Simulation summary

CdSnZn2Te4 [C2/m] (+3% biaxial strain in the (010) plane) was studied in AM05, where its DOS near EF (about ±0.2 eV) equals 0.193 states/eV per atom.
Within PET-OMat-S (machine-learned potential), Mg₂BeZn₃Te₆ [P3m1, trigonal] is found to have a Hill shear modulus of 17.69 GPa, a Young's modulus E in the Hill approximation of 46.19 GPa, an elastic stiffness coefficient c11 of 65.01 GPa, an elastic stiffness coefficient c12 of 26.77 GPa, an elastic stiffness coefficient c13 of 23.77 GPa and an elastic stiffness coefficient c33 of 79.05 GPa.
LiYTe₂ [P-3m1, trigonal] was studied in r2SCAN, where its formation energy per atom equals -1.56 eV per atom.
WMnNiAl [F-43m] (+3% shear strain between [001] and [110]) was studied in r2SCAN, where its DOS near EF (about ±0.2 eV) equals 1.063 states/eV per atom, its average Fermi velocity equals 2.660 10⁵ m/s, its total energy per atom referenced to zero strain equals 4.631 meV/atom and its shear component of the stress tensor equals 3.921 GPa.
Within r2SCAN+D3(BJ)-ATM, HgS [P4₂/mnm, tetragonal] is found to have a formation energy per atom of -0.23 eV per atom. As measured, HgS (phase not stated) has a formation enthalpy of -58.2 kJ/mol (298 K).
dhcp Pd was studied in PBEsol+DMFT, where its largest long-lived d-shell local moment in the paramagnetic state equals 0.139 μB, its maximum short-time (τ = 0) d-shell moment equals 0.738 μB and its quasiparticle mass enhancement equals 1.299.
Within PBEsol, Hf₂Sn [I4/mmm, tetragonal] is found to have a lowest zone-centre optic mode frequency (negative when imaginary) of 145.8 cm-1, a phonon-limited basal-plane resistivity at 300 K of 53.90 micro-ohm cm, a c-axis ρe-ph at 300 K of 25.42 micro-ohm cm, an electron-phonon coupling strength λ of 0.285 and an electron mean free path at 300 K of 9.457 nm.
Within PBEsol, MoAlB₄ [P6/mmm, hexagonal] is found to have a lowest zone-centre optic mode frequency (negative when imaginary) of 143.5 cm-1.
CsSrScI₆ [P312, trigonal] was studied in M05, where its theoretical band-gap energy equals 4.70 eV.
Cd₃Hg₂Se₅ [R3m, rhombohedral] (-0.5% biaxial strain in the (10-10) plane) was studied in HSE06, where its theoretical Eg (direct) equals 0.666 eV.
Within r2SCAN, Ta₂Nb₂AsN₃ [Pmm2, orthorhombic] (+0.8% biaxial strain in the (001) plane) is found to have a total energy per atom referenced to zero strain of 2.869 meV/atom and a mean in-plane stress σ∥ (positive = tensile) of 4.591 GPa.
Within evGW0@PBEsol, AgCa₂GaSe₄ [I-42m, tetragonal] is found to have a theoretical band-gap energy of 2.62 eV.
Ti₃CN₂ [Immm, orthorhombic] was studied in HSE06, where its DOS near EF (about ±0.2 eV) equals 0.285 states/eV per atom.
Within PBEsol, TaHfInC [P-6m2, hexagonal] (on the lattice of TaNbInC) is found to have an intrinsic resistivity at 300 K of 23.2 micro-ohm cm.
WMo₂Ru₅ [Fmm2, orthorhombic] was studied in PBEsol, where its bulk modulus B0 equals 319 GPa.
Within HSE06, Ba₂InBiO₆ [Fm-3m, cubic] is found to have a formation energy per atom of -1.96 eV per atom.
Within PBEsol, Co₂C [Pnnm, orthorhombic] is found to have an electron-phonon coupling strength λ of 0.149 and an electron mean free path at 300 K of 9.573 nm.
W₂ZrMoS₈ [P3m1, trigonal] (on the lattice of W2TiMoS8) was studied in GFN1-xTB (tight binding) (remark: doubtful: it relaxed to a cell whose proportions differ from the given one's by over 8%), where its theoretical band-gap energy equals 0.13 eV.
MgCdZnTe2Se [C2] was studied in r2SCAN+SOC, where its average volume per atom equals 30.1 Å³/atom.
Within r2SCAN-L, Sn₃BiSbSe₆ [P312, trigonal] is found to have a theoretical band-gap energy of 0.00 eV.
Within r2SCAN, In3Al2PAs4 [R3m] is found to have an average volume per atom of 25.6 Å³/atom.
Within HSE06, Pb₂Sn₂Se₂STe [Cm, monoclinic] (+3% biaxial strain in the (001) plane) is found to have a strain perpendicular to the (001) plane of -2.783 %.
Within r2SCAN, InCu₃O₂ [R-3m, rhombohedral] (at 5 GPa) is found to have an average volume per atom of 14.6 Å³/atom.
Ti₆InSn₂ [P-62m, hexagonal] was studied in PBEsol (remark: without LO-TO splitting), where its highest phonon wavenumber at q = 0 (without LO–TO splitting) equals 297 cm-1.
Within PBEsol, ScPtF₆ [P-1, triclinic] is found to have a bulk modulus B0 of 17 GPa.
Ga₄N₃As [P3m1, trigonal] was studied in AM05, where its DOS near EF (about ±0.2 eV) equals 0.110 states/eV per atom.
BaMnSO [P2₁/m, monoclinic] was studied in r2SCAN, where its formation energy per atom equals -2.20 eV per atom.
Within r2SCAN+D3(BJ), CaAl₂S₄ [R-3m, rhombohedral] (remark: without LO-TO splitting) is found to have a highest phonon wavenumber at q = 0 (without LO–TO splitting) of 599 cm-1.
Ba₃SiO₅ [P-43m, cubic] was studied in PBEsol, where its formation energy per atom equals -2.90 eV per atom.
MgTlAsCl6 [P312] (on the lattice of MgTlSbCl6) was studied in HSE06, where its lowest zone-centre optic mode frequency (negative when imaginary) equals -37.42 cm-1.
Mo2InGaO8 [Imm2] was studied in HSE06, where its magnetic moment per atom equals 0.17 μ_B/atom.
Within PBEsol, Rb2TaSBr5 [I4mm] is found to have a one-third of the trace of the high-frequency dielectric tensor of 4.004, a static refractive index n(0) averaged over directions of 2.001 and a ne − no of -0.019.